Computed values

According to rSCAN, Bi4Rh4Se3S (No. 146) has a computed band gap E_g of 0.40 eV.
At the MACE-MPA-0 (machine-learned potential) level, ordered PbS0.25Te0.75 (No. 12) (-0.75% uniaxial strain parallel to [010]) shows a ΔE vs. the undeformed cell of 0.259 meV atom⁻¹ and an applied uniaxial stress (σ > 0 for tension) of -0.328 GPa.
At the GGA-PBEsol level, CaAgI5Br (P1) shows a min. optical phonon freq. at Γ (imag. as negative) of 22.41 cm⁻¹.
According to mBEEF, PbSi2CGe2 (No. 156) (+2% biaxial strain parallel to (11-20)) has a computed band gap E_g of 0.00 eV.
At the r²SCAN level, YTiNbIr2 (I-4m2) shows a cell volume per atom of 19.8 A^3/atom.
At the mTASK level, Gd2Si2O7 (C2/m) (+1.5% biaxial strain in the (100) plane, other dimensions held) shows a maximum site-projected spin moment of 6.775 μ_B.
At the r²SCAN level, Mo3V (No. 123) shows a ρ(300 K) of 4.7 micro-ohm cm.
According to r²SCAN, AlIr2YCa (No. 5) has a DOS near E_F (about ±0.4 eV) of 0.458 states/eV per atom.